DFT results

We ran hybrid DFT (HSE06) on Re2C in P63/mmc (remark: not checked against measurements) and found that its G/A (ballistic) across (0001) is 0.888 ×10¹⁵ S/m², its G/A (ballistic) across (10-10) is 0.494 ×10¹⁵ S/m², its G/A (ballistic) across (11-20) is 0.490 ×10¹⁵ S/m², its G/A (ballistic) across (10-11) is 0.553 ×10¹⁵ S/m² and its direction-averaged specific Sharvin conductance is 0.671 ×10¹⁵ S/m².

We ran r2SCAN-D4/SMD//B3LYP-D4 with no outer waters on the aqueous conversion of [In(C2H3O2)2(H2O)4]⁺ (octahedral, singlet, ligand bound by 2 carboxyl O) to [In(C2H3O2)2(H2O)3]⁺ (pentagonal bipyramidal, singlet, ligand bound by 4 carboxyl O) (balanced by liquid water; ligand, in any protonation state: acetate) (remark: not checked against measurements) and found that its standard Gibbs energy difference (products − reactants) at 25 °C is -11.6 kJ mol⁻¹.